DFT results

1. intermetallic HfNi3Zn2 (space group P-3m1): DFT-r2SCAN density of states within about 0.4 eV of the Fermi energy 0.570 states/eV per atom
2. CoNi2, (0001) film, about 12 Å thick ({111} on the underlying cubic axes), with Fe for the outermost Ni: MVS magnetization M 1.76 μ_B/atom
3. La3MnGa3Ge2 (space group P-62m): TASK (remark: not the ground state) density of states within about 0.2 eV of the Fermi energy 0.384 states/eV per atom, degree of spin polarisation around EF 10.69 %, largest local magnetic moment (spin contribution) 3.888 μ_B
4. SrSiAs2 (space group I-42d): PET-OMAD-S (machine-learned potential) frequency of the lowest Γ-point optical mode (negative values denote imaginary frequencies) 48.55 cm^-1
5. Bi1 Cl1 O2 Sr1 (010) surface (space group P21/m), 8.4 Å slab: HSEsol (remark: doubtful: it includes the strain energy of another functional's geometry) specific surface energy 0.51 J/m^2
6. intermetallic MoRu10Co (space group R-3), point defect Pd_Co, 1 in every 4 substituted: DFT-HSE06 density of states within about 0.4 eV of the Fermi energy 0.772 states/eV per atom
7. S1 Se5 Sn6 (010) surface (space group C2/m), 6.3 Å slab: DFT-r2SCAN vacuum work function 4.29 eV
8. hafnium copper telluride Hf6CuTe2 (space group P-62m), (10-10) slab, 13.0 Å slab: r2SCAN+D3(BJ)-ATM specific surface energy 1.56 J/m^2
9. intermetallic ScV2 (110) surface (space group I4/mmm), 6.7 Å slab: DFT-r2SCAN specific surface energy 2.14 J/m^2
10. Cu2ZnSiSTe3 (space group Cm), Sb substituting for Te (site 1 of 2), 1 in 12: DFT-HSE06 (remark: doubtful: it includes the strain energy of another functional's geometry) energy of substitution 1.33 eV
11. CaCu2Al (space group R-3m), neutral Cu interstitial, 32-atom cell: DFT-r2SCAN density of states within about 0.4 eV of the Fermi energy 0.406 states/eV per atom
12. B1 P1 Si2 (space group I-42d): PET-OMat-S+D3(BJ) (machine-learned potential) E_form -0.20 eV/atom
13. Cu2 Ge1 Pd1 Se4 (space group I-42m): r2SCAN+SOC density of states within about 0.4 eV of the Fermi energy 0.559 states/eV per atom
14. intermetallic ZrIrSn (space group P-62c): HISS density of states within about 0.4 eV of the Fermi energy 0.238 states/eV per atom
15. zirconium oxide Zr3O (space group P-31c): DFT (LDA) density of states within about 0.4 eV of the Fermi energy 0.596 states/eV per atom
16. mitrofanovite Pt3Te4 (space group R-3m): r2SCAN+SOC density of states within about 0.4 eV of the Fermi energy 0.331 states/eV per atom
17. Se (space group P212121), neutral Li interstitial, 32-atom cell, from the pure elements: HSE06+D3(BJ) (remark: doubtful: it includes the strain energy of another functional's geometry) ΔEf -1.20 eV
18. delta-MoN (space group P63mc), point defect K_Mo (site 2 of 2), 1 in every 16 substituted: r2SCAN+SOC (remark: doubtful: the cells may differ in a second way, such as a distortion that only some of them made, so their differences needn't come from the stated change) density of states within about 0.4 eV of the Fermi energy 0.360 states/eV per atom
19. strontium lead selenide Sr4PbSe5 (space group I4/m): SevenNet-l3i5 (machine-learned potential) frequency of the lowest Γ-point optical mode (negative values denote imaginary frequencies) 28.74 cm^-1
20. copper oxide Cu2O3 (space group Fdd2), (010) slab, 11.9 Å slab: HLE16 ionization energy 8.56 eV
21. Pd4AuAl (space group C2/m), neutral H interstitial, 36-atom cell: DFT-r2SCAN density of states within about 0.4 eV of the Fermi energy 0.454 states/eV per atom
22. zirconium platinum silicide Zr3Pt4Si4 (space group Immm), neutral point defect Pt_i, 33-atom host supercell: DFT-HSE06 density of states within about 0.4 eV of the Fermi energy 0.287 states/eV per atom
23. yttrium copper telluride Y2Cu2Te (space group P-6m2): SevenNet-0 (machine-learned potential) elastic constant C44 30.66 GPa, νH 0.334
24. KLaGeS4 (space group P21), neutral Ge vacancy, 28-atom cell: DFT-PBEsol calculated largest gap near EF 1.442 eV, calculated ε(lowest unoccupied) − ε(highest occupied) 1.442 eV [experiment: undoped KLaGeS4 (monoclinic, P21): band gap 3.4 eV]
25. MgPt2Al (space group I4/mmm), (100) surface, 4.1 Å film: DFT-HSE06 (remark: doubtful) vacuum work function 4.16 eV
26. MgScIrNi (space group F-43m), (110) surface, 11.0 Å film: DFT-HSE06 density of states within about 0.2 eV of the Fermi energy 0.368 states/eV per atom
27. C1 Hf1 Nb1 Sn1 (11-20) surface (space group P-3m1), 6.5 Å slab: DFT-HSE06 (remark: doubtful: it includes the strain energy of another functional's geometry) specific surface energy 2.23 J/m^2
28. B19 VPt (001) surface, 9.5 Å slab: MACE-MPA-0 (machine-learned potential) specific surface energy 1.84 J/m^2
29. LaNi2Ga (space group P63/mmc), (10-10) surface, 3.6 Å film: PBEsol+DMFT maximum dynamically screened moment of a d shell in the paramagnetic state 0.038 μ_B, largest instantaneous d-shell magnetic moment 0.993 μ_B, quasiparticle mass enhancement factor m*/mb 1.154
30. As1 Nb1 P2 Ta2 (010) surface (space group Amm2), 19.9 Å slab: vdW-DF (remark: doubtful: it includes the strain energy of another functional's geometry) specific surface energy 2.44 J/m^2
31. intermetallic CoSn4 (space group I41/acd): DFT-HSE06 density of states within about 0.4 eV of the Fermi energy 0.350 states/eV per atom
32. intermetallic V5Sn (space group Cmmm): MACE-MPA-0 (machine-learned potential) E_form -0.01 eV/atom